| formula | system | theory | remark | WF [eV] |
|---|---|---|---|---|
| bismuth | (11-20) thin film, slab thickness of about 9 Å | PBE | - | 4.0 |
| PbSnSeS2 | two-dimensional crystal | LDA | doubtful | 6.2 |